Calculated properties

[r2SCAN] V9Mn8Fe2 (10-10) (R3, #146): E_surf = 2.37 J/m²
[r2SCAN] Cs3Bi2Cu3O6 (01-12) (R-3m, #166): E_surf = 0.24 J/m²
[HSE06] BeAlAsTe (Pca21, #29): volume per atom = 22.6 A^3/atom
[r2SCAN+rVV10] Hg2CdTe3 (Cc, #9) (remark: 100% if the elements aren't told apart): fractional area of the dominant set of symmetry-equivalent faces on the Wulff polyhedron = 33 %
[r2SCAN] C15b ZrCu5: volume per atom = 13.2 A^3/atom
[r2SCAN] Cu13NiO8 (Cm): volume per atom = 12.7 A^3/atom
[r2SCAN+rVV10] tin tetrachloride (P21/c, #14): crystallographic density Dx = 2.90 g/cm3, energy above the lowest-energy combination of other phases = -355 meV per atom, cohesion energy = 2.93 eV per atom
[r2SCAN+rVV10] Y2C2Te (Pnma, #62): E_form = -0.96 eV per atom